Calculated properties

Nb<sub>2</sub>SiC in No. 194 by DFT (r2SCAN) -> modulus of elasticity in shear 118 GPa, elastic modulus 299 GPa
(0001) MgSc<sub>2</sub>C surface in No. 166 by DFT (r2SCAN) -> surface energy σ 0.99 J m⁻²
(1 0 -1) HfK<sub>2</sub>Se<sub>3</sub> surface in No. 12 by r²SCAN+rVV10 -> surface energy σ 0.33 J m⁻²
Ga<sub>2</sub>Zr in No. 65 by r²SCAN+rVV10 -> ρ<sub>calc</sub> 7.29 g/cm³, energy relative to the most stable decomposition products 28 meV atom⁻¹, cohesive energy 4.65 eV per atom, electronic density of states at the Fermi level N(E<sub>F</sub>) 0.30 per eV per atom
AlHg<sub>2</sub>CuS<sub>4</sub> in No. 82 by r²SCAN, harmonic -> lowest zone-center optical phonon frequency from r2SCAN (imaginary modes shown as negative) 36 cm^-1, highest optical phonon frequency at the Gamma point calculated with r2SCAN without LO/TO splitting 430 cm^-1, lowest r2SCAN phonon frequency at zone-boundary points q = G/2 (negative if imaginary) 27 cm^-1, r2SCAN most negative phonon frequency (0 if no imaginary modes) 0 cm^-1, highest phonon frequency calculated with r2SCAN 451 cm^-1, average phonon frequency ⟨ω⟩ calculated with r2SCAN 197 cm^-1
Hf<sub>3</sub>B<sub>4</sub> in No. 71 by r²SCAN+rVV10 -> bulk modulus B 226 GPa
Hf<sub>2</sub>CN<sub>4</sub> in No. 164 by r²SCAN+rVV10 -> ρ<sub>calc</sub> 8.27 g/cm³, energy relative to the most stable decomposition products -36 meV atom⁻¹, cohesive energy 7.09 eV per atom
Ga<sub>3</sub>CuHf<sub>2</sub> in No. 166 by DFT (r2SCAN) -> heat of formation -0.45 eV per atom